Sr3GaN3 (P63/m)
functional: r²SCAN
Wulff-shape surface energy Σγ_hkl A_hkl/ΣA_hkl: 0.81 J m-2
flatness of the crystal's equilibrium form: 1.41
degree of elongation of the equilibrium particle shape: 1
equilibrium morphology sphericity: 0.92
E_form (5 nm NP): -0.677 eV/atom